Calculations on monoclinic MnTaSe₅ in P2₁/m, monoclinic (FM state) with HSE06 hybrid DFT yield an electronic density of states near the Fermi level (within about 0.4 eV) of 0.157 states/eV per atom, a spin polarization ratio near the Fermi energy of 58.27 % and a largest local magnetic moment (spin contribution) of 4.035 Bohr magnetons.
With DFT (PBEsol), we obtain for orthorhombic Y₄CSeS in Imma, orthorhombic an electronic density of states near the Fermi level (within about 0.4 eV) of 0.562 states/eV per atom.
Calculations on monoclinic Cr₁₀W in C2/m, monoclinic ((010)-plane biaxial strain: -0.5%) with HSE06 hybrid DFT yield an electronic density of states near the Fermi level (within about 0.4 eV) of 0.437 states/eV per atom, a strain energy Es of 1.118 meV per atom and an average in-plane stress (tensile positive) of -3.252 GPa.
With optB86b-vdW, we obtain for triclinic C₁₈H₁₂CuS₁₂ in P1̄, triclinic an electronic density of states near the Fermi level (within about 0.4 eV) of 0.139 states/eV per atom.
With DFT (PBEsol), we obtain for Y4Ir7Pb6 in Im-3m (+1% uniaxial strain along [001]) an electronic density of states near the Fermi level (within about 0.4 eV) of 0.412 states/eV per atom, a strain energy Es of 1.207 meV per atom and a σ (uniaxial, tension positive) of 1.897 GPa.
Calculations on tetragonal MoCrSm₂O₈ in I4̄m2, tetragonal (uniaxial strain ε = +3% along [001]) with HSE06 hybrid DFT (remark: doubtful: the run may have ended in a false, metastable or unconverged electronic or spin state) yield an electronic density of states near the Fermi level (within about 0.4 eV) of 0.390 states/eV per atom, a spin polarization ratio near the Fermi energy of 98.80 % and a largest local magnetic moment (spin contribution) of 5.412 Bohr magnetons.
With MGGAC, we obtain for orthorhombic Cr₂IrSbO₈ in Cmmm, orthorhombic (uniaxial strain ε = +1.5% along [001]) (remark: doubtful) an electronic density of states near the Fermi level (within about 0.4 eV) of 0.182 states/eV per atom, a spin polarization ratio near the Fermi energy of 90.82 % and a largest local magnetic moment (spin contribution) of 2.699 Bohr magnetons.
With r2SCAN meta-GGA, we obtain for tetragonal In₂GaFe₅ in P4/mmm, tetragonal (external pressure of 15 GPa) an electronic density of states near the Fermi level (within about 0.4 eV) of 0.647 states/eV per atom, a spin polarization ratio near the Fermi energy of -48.67 % and a largest local magnetic moment (spin contribution) of 2.872 Bohr magnetons.
With r2SCAN meta-GGA, we obtain for triclinic AuPd₃Lu in P1, triclinic an electronic density of states near the Fermi level (within about 0.4 eV) of 0.481 states/eV per atom.
With r2SCAN meta-GGA, we obtain for Pb3CdSe4 in I4/mmm (I4/mmm order) an electronic density of states near the Fermi level (within about 0.4 eV) of 0.049 states/eV per atom and a ΔE relative to the P4/mmm configuration of 3.818 meV per atom.
With DFT (PBEsol), we obtain for orthorhombic RuUB₄ in Cmmm, orthorhombic (uniaxial strain ε = +2% along [001]) an electronic density of states near the Fermi level (within about 0.4 eV) of 0.947 states/eV per atom, a strain energy Es of 4.567 meV per atom and a σ (uniaxial, tension positive) of 7.223 GPa.
Calculations on AgTe2O5 in C2/c (+1.6% biaxial strain in the (001) plane) with rev-vdW-DF2 yield an electronic density of states near the Fermi level (within about 0.4 eV) of 0.256 states/eV per atom, a strain energy Es of 2.248 meV per atom and an average in-plane stress (tensile positive) of 1.602 GPa.
Calculations on tetragonal Zn₂Cu₄MnMg in P4/mmm, tetragonal ((100)-plane biaxial strain: -3%) with r2SCAN meta-GGA yield an electronic density of states near the Fermi level (within about 0.4 eV) of 0.305 states/eV per atom and a largest local magnetic moment (spin contribution) of 3.871 Bohr magnetons.
Calculations on Ti4Mn2Rh4Au2Al3Ga in Fmm2 (+3% uniaxial strain along [010]) with DFT (PBEsol) yield an electronic density of states near the Fermi level (within about 0.4 eV) of 0.457 states/eV per atom, a strain energy Es of 7.295 meV per atom and a σ (uniaxial, tension positive) of 5.602 GPa.
With DFT (PBEsol), we obtain for tetragonal triuranium silicide an electronic density of states near the Fermi level (within about 0.4 eV) of 2.132 states/eV per atom.
With OFR2, we obtain for triclinic ordered Ta₁.₅Nb₀.₅Ru in P1̄, triclinic (remark: doubtful: the cells may differ in a second way, such as a distortion that only some of them made, so their differences needn't come from the stated change) an electronic density of states near the Fermi level (within about 0.4 eV) of 0.751 states/eV per atom.
With DFT (PBEsol), we obtain for hexagonal ZnV₃N₂ in P6₃/mmc, hexagonal an electronic density of states near the Fermi level (within about 0.4 eV) of 0.613 states/eV per atom.
Calculations on trigonal Sn₉Si₂C in P3m1, trigonal with MS-PBEl yield an electronic density of states near the Fermi level (within about 0.4 eV) of 0.202 states/eV per atom.
With r²SCAN+D3(BJ), we obtain for HfVPt2Se8 in P2/m (spins alternating (010) planes) (remark: doubtful) an electronic density of states near the Fermi level (within about 0.4 eV) of 0.389 states/eV per atom, a largest local magnetic moment (spin contribution) of 1.642 Bohr magnetons and an energy relative to the ferromagnetically initialized configuration of 89.54 meV per V atom.
With r2SCAN meta-GGA, we obtain for orthorhombic PdZn₃Au₁₀W₂ in Amm2, orthorhombic ((001)-plane biaxial strain: -1.5%) an electronic density of states near the Fermi level (within about 0.4 eV) of 0.449 states/eV per atom, a strain energy Es of 3.083 meV per atom and an average in-plane stress (tensile positive) of -2.007 GPa.
Calculations on tetragonal Mn₁₂La in I4/mmm, tetragonal with r2SCAN meta-GGA (remark: doubtful) yield an electronic density of states near the Fermi level (within about 0.4 eV) of 0.923 states/eV per atom, a spin polarization ratio near the Fermi energy of -21.09 % and a largest local magnetic moment (spin contribution) of 3.800 Bohr magnetons.
Calculations on Zr2CrHf2Mn in Cmcm (on the lattice of Zr2CrTi2Mn) with HISS (remark: doubtful: it relaxed to a cell whose proportions differ from the given one's by over 8%) yield an electronic density of states near the Fermi level (within about 0.4 eV) of 0.514 states/eV per atom.
Calculations on tetragonal Ni₃Pt₁₂Co in P4/mmm, tetragonal with SOGGA yield an electronic density of states near the Fermi level (within about 0.4 eV) of 1.405 states/eV per atom, a spin polarization ratio near the Fermi energy of -29.92 % and a largest local magnetic moment (spin contribution) of 1.976 Bohr magnetons.
Calculations on tetragonal PbGaMg₄ in P4/mmm, tetragonal with BEEF-vdW yield an electronic density of states near the Fermi level (within about 0.4 eV) of 0.349 states/eV per atom.
With DFT (PBEsol), we obtain for orthorhombic titanium diselenide in Pbcn, orthorhombic an electronic density of states near the Fermi level (within about 0.4 eV) of 0.444 states/eV per atom.
With N12, we obtain for Ag2BiAsSe4 in Imma an electronic density of states near the Fermi level (within about 0.4 eV) of 0.140 states/eV per atom.
Calculations on orthorhombic ZrAl₄GeSe₁₀ in Amm2, orthorhombic with AM05 yield an electronic density of states near the Fermi level (within about 0.4 eV) of 0.193 states/eV per atom.
With r2SCAN meta-GGA, we obtain for YScZr6Cu4 in I4mm an electronic density of states near the Fermi level (within about 0.4 eV) of 0.897 states/eV per atom.
With r2SCAN meta-GGA, we obtain for orthorhombic Mo₁₃Zr₃ in Amm2, orthorhombic (fixed V₃Mo₁₃ cell) an electronic density of states near the Fermi level (within about 0.4 eV) of 0.585 states/eV per atom.
With AM05, we obtain for tetragonal PtCoMnMg in P4̄2m, tetragonal ((100)-plane biaxial strain: +2%) an electronic density of states near the Fermi level (within about 0.4 eV) of 0.973 states/eV per atom, a spin polarization ratio near the Fermi energy of -18.92 % and a largest local magnetic moment (spin contribution) of 3.291 Bohr magnetons.
Calculations on triclinic BiIn₂Au₈ in P1̄, triclinic ((100)-plane biaxial strain: +1.6%, cell clamped out of plane) with r2SCAN meta-GGA yield an electronic density of states near the Fermi level (within about 0.4 eV) of 0.314 states/eV per atom.
With HSE12s, we obtain for trigonal In₉PdNi₅ in P31m, trigonal an electronic density of states near the Fermi level (within about 0.4 eV) of 0.259 states/eV per atom.